Measurements on PbS (Fm-3m) find a band gap of 0.4 eV (galena). Calculations on galena (PbS) (Fm-3m) with r2SCAN yield a computed VBM–CBM gap of 0.7 eV.
With PBE, we obtain for a SnPbGe2(11-20) slab (R3m, No. 160) (4.5 Å thick film) a nearest-neighbor distance averaged over all atoms of 2.696 angstrom, a slab thickness d between the centres of the outermost atoms of 2.998 angstrom and a shortest interatomic distance of 2.668 angstrom.
Calculations on a RuGe2(111) slab (Fm-3m, No. 225) (16.9 Å thick film) with PBE yield a computed VBM–CBM gap of 0.0 eV.
With PBE, we obtain for a Ga_Ti center in ordered BaZr0.5Ti0.5O3 (Amm2, No. 38) (1 of 4 replaced) an a-axis lattice constant of 8.137 angstrom, a lattice parameter b of 5.929 angstrom, a unit-cell edge length c of 5.956 angstrom, a ⟨d⟩ from the doped site to its 4 NNs of 1.954 angstrom and a relative variation of the volume per atom of -0.044 %.
Calculations on the (100) surface of TiRuO4 (Cmmm) (6.5 Å film) with PBEsol+U yield a WF of 5.8 eV.
Calculations on a gallium orthotantalate(110) slab (I4_1/amd, No. 141) (4.5 Å thick film) with PBEsol yield a nearest-neighbor distance averaged over all atoms of 1.920 angstrom, a slab thickness d between the centres of the outermost atoms of 4.097 angstrom and a shortest interatomic distance of 1.877 angstrom.
Calculations on a Cu_i^{0} center in ordered Sn0.5Ge2.5N4 (Pm, No. 6) (cell size N_atoms = 28) with r2SCAN yield a computed width of the largest electronic gap close to E_F of 0.973 eV and a computed gap between the highest occupied and lowest unoccupied levels of 0.000 eV.
With PW91, we obtain for a CsCl-type nickel monoaluminide(110) slab (6.1 Å thick film) (remark: doubtful: it includes the strain energy of another functional's geometry) a surface energy per unit area of 1.5 J/m².
With PBE, we obtain for C substituting for N (site 5 of 6) in InAlN2 (P3m1) (16.7% C) (remark: doubtful) a total magnetization of the cell of 0.211 Bohr magnetons and a largest local spin magnetic moment μ_spin of 0.116 Bohr magnetons.
With PBE+U, we obtain for a nanosheet of CdMnBr2Cl2 (remark: doubtful: it includes the strain energy of another functional's geometry) a mixing enthalpy ΔH_mix with respect to CdMnCl4 and CdMnBr4 in the same 2D structure of -2.172 meV/atom.
Experimentally, undoped ScN (Fm-3m) has a band gap of 0.9 eV. Calculations on an O_N center in scandium(III) nitride (R-3m, No. 166) (+2% equibiaxial strain parallel to (111), O doping level 12.5%) with mBJ yield a computed width of the largest electronic gap close to E_F of 0.967 eV and a computed gap between the highest occupied and lowest unoccupied levels of 0.000 eV.
Calculations on an As_N center (site 1 of 6) in In5AlN6 (P3m1, No. 156) (1 of 18 replaced) with PBE0 yield a computed width of the largest electronic gap close to E_F of 1.225 eV and a computed gap between the highest occupied and lowest unoccupied levels of 1.225 eV.
With PET-OMAD-S (machine-learned potential), we obtain for ordered Zr0.25Ti0.75N (C2/m, No. 12) an enthalpy of formation of -1.9 eV atom⁻¹.
With PBEsol, we obtain for a (100) film of TaW (about 10 Å thick, with Mo for the outermost Ta) a nearest-neighbor distance averaged over all atoms of 2.677 angstrom, a thickness excluding van der Waals radii of 7.611 angstrom and a minimum distance d_min from a substitution site to any atom in the rest of the slab of 2.636 angstrom.
With PW91, we obtain for an orthorhombic silver indium disulfide(100) slab (10.5 Å thick film) an ionization energy of 5.8 eV.
With PBE, we obtain for an In2GaP2As(010) slab (Imm2, No. 44) (4.2 Å thick film) an ionization energy of 5.0 eV.
With HSE06@PBE, we obtain for an ordered In0.5Ga0.5P(11-20) slab (P3m1, No. 156) (4.0 Å thick film) an ionization energy of 6.1 eV.
Calculations on Rb3Ge3Br2ClI6 (Cm, No. 8) with PBEsol yield a m_e* of 0.12 m0.
With LDA, we obtain for a v_Sn^{0} center (site 1 of 2) in ordered Ge0.25Sn0.75O2 (P2/m, No. 10) (48-atom simulation cell, with respect to the elemental phases) (remark: doubtful: it includes the strain energy of another functional's geometry) an E_form of 12.5 eV.
Calculations on a PdCoO2 delafossite(11-20) slab (5.6 Å thick film) with PBE (remark: doubtful: it includes the strain energy of another functional's geometry) yield a surface energy per unit area of 1.5 J/m².
With LDA, we obtain for the (010) surface of ZnGeN2 (P21/c) (6.4 Å film) an electron affinity (EA) of 4.5 eV.
With revPBE, we obtain for a CoCu2(0001) slab (P-3m1, No. 164) (19.0 Å thick film) a surface energy per unit area of 1.6 J/m².
Calculations on a v_C^{0} center (site 5 of 6) in MoSi2C3 (P3m1, No. 156) (cell size N_atoms = 48) with PBEsol yield a density of states within about 0.4 eV of the Fermi energy of 0.261 states/eV per atom.
Calculations on Mg2CdO3 (P-3m1, No. 164) with PBE yield an a-axis lattice constant of 3.118 angstrom, a unit-cell edge length c of 7.787 angstrom, a theoretical density of 5.294 g/cm3, a nearest-neighbor distance averaged over all atoms of 2.182 angstrom and a shortest interatomic distance of 2.141 angstrom.